Relaxed structures from a DFT study of P on Ta's site in TaC (Fm-3m)

They can include metastable forms and reference structures, such as a clean host or a free molecule. Learned potentials proposed many of the starting structures, and made any amorphous part.

A periodic cell (C64PTa63), relaxed in PBEsol:
128
Lattice="0 8.8778 8.8778 8.8778 0 8.8778 8.8778 8.8778 0" pbc="T T T"
P -0.001 0.002 0.002
C 8.876 8.879 2.055
Ta 2.222 0.001 2.223
C 2.215 2.219 2.217
Ta 4.429 2.215 2.213
C 4.437 4.44 2.218
Ta 6.662 4.448 2.213
C 6.658 6.662 2.217
Ta 8.876 6.655 2.223
Ta 4.437 0.001 4.438
C 4.437 2.22 4.438
C 2.216 4.44 4.438
Ta 4.437 4.44 4.438
C 6.657 4.44 4.438
Ta 8.876 4.44 4.438
C 4.437 6.661 4.438
Ta 6.662 6.666 4.431
C 8.876 6.665 4.444
Ta 11.089 6.666 4.431
C 6.662 8.879 4.444
Ta 8.876 8.879 4.422
C 11.09 8.879 4.444
Ta 6.662 11.093 4.431
C 8.876 11.093 4.444
Ta 11.089 11.093 4.431
C 8.876 8.879 6.647
Ta 6.653 0.001 6.654
C 6.658 2.219 6.66
Ta 8.876 2.225 6.654
C 4.437 4.44 6.659
Ta 6.662 4.433 6.664
C 8.876 4.446 6.663
Ta 11.089 4.433 6.664
C 2.215 6.662 6.66
Ta 4.429 6.666 6.664
C 6.65 6.654 6.652
Ta 8.876 6.664 6.662
C 11.101 6.654 6.652
Ta 13.322 6.666 6.664
C 4.442 8.879 6.663
Ta 6.66 8.879 6.662
Ta 11.091 8.879 6.662
C 13.309 8.879 6.663
Ta 4.429 11.093 6.664
C 6.65 11.105 6.652
Ta 8.876 11.095 6.662
C 11.101 11.105 6.652
Ta 13.322 11.093 6.664
Ta 6.662 13.325 6.664
C 8.876 13.313 6.663
Ta 11.089 13.326 6.664
C 8.876 2.057 8.877
Ta 6.652 2.225 8.877
Ta 11.099 2.225 8.877
Ta 4.437 4.44 8.877
C 6.662 4.446 8.877
Ta 8.876 4.423 8.877
C 11.09 4.446 8.877
Ta 13.315 4.44 8.877
C 8.876 6.65 8.877
Ta 2.221 6.656 8.877
C 4.442 6.665 8.877
Ta 6.66 6.664 8.877
Ta 11.091 6.664 8.877
C 13.309 6.665 8.877
Ta 15.53 6.656 8.877
C 2.053 8.879 8.877
Ta 4.42 8.879 8.877
C 6.646 8.879 8.877
Ta 8.876 8.879 8.877
C 11.105 8.879 8.877
Ta 13.331 8.879 8.877
C 15.697 8.879 8.877
C 4.442 11.093 8.877
Ta 6.66 11.095 8.877
C 8.876 11.109 8.877
Ta 11.091 11.095 8.877
C 13.309 11.093 8.877
C 6.662 13.313 8.877
Ta 8.876 13.335 8.877
C 11.09 13.313 8.877
C 8.876 15.701 8.877
Ta 8.876 2.225 11.101
Ta 6.662 4.433 11.091
C 8.876 4.446 11.091
Ta 11.089 4.433 11.091
Ta 4.429 6.666 11.091
C 6.65 6.654 11.103
Ta 8.876 6.663 11.093
C 11.101 6.654 11.103
Ta 13.322 6.666 11.091
C 4.442 8.879 11.091
Ta 6.66 8.879 11.093
C 8.876 8.879 11.107
Ta 11.092 8.879 11.093
C 13.309 8.879 11.091
Ta 15.53 8.879 11.101
C 6.65 11.105 11.103
Ta 8.876 11.095 11.093
C 11.101 11.105 11.103
Ta 13.322 11.093 11.091
C 15.536 11.097 11.095
C 8.876 13.312 11.091
Ta 11.089 13.326 11.091
C 13.315 13.318 11.096
C 11.093 15.54 11.095
Ta 8.876 4.44 13.316
Ta 6.662 6.666 13.323
C 8.876 6.665 13.31
Ta 11.089 6.666 13.323
C 6.662 8.879 13.31
Ta 8.876 8.879 13.333
C 11.09 8.879 13.31
Ta 13.314 8.879 13.316
Ta 6.662 11.093 13.323
C 8.876 11.093 13.31
Ta 11.089 11.093 13.323
C 13.314 11.098 13.316
C 11.094 13.318 13.316
Ta 13.315 13.318 13.316
C 15.535 13.318 13.316
C 13.315 15.539 13.316
Ta 8.876 6.656 15.532
Ta 11.099 8.879 15.532
C 11.093 11.097 15.538
C 13.315 13.318 15.537
C 15.536 15.54 15.538
C 8.876 8.879 15.699
